DFT results

formula; symmetry; system; functional; result
F2MgMn2O8P2; P-1, #2; point defect Sn_P, sublattice concentration 1/4; r2SCAN+rVV10; "total spin magnetic moment of the cell 1 Bohr magnetons; highest spin magnetic moment among all atomic sites 3.366 Bohr magnetons"
B2 W0.5Mo0.5; -; neutral point defect V_Mo, 32 atoms per supercell; r²SCAN; "mean radial displacement of the defect's first coordination shell (positive outward) -0.022 Å; displacement d_max of the most displaced host atom 0.028 Å"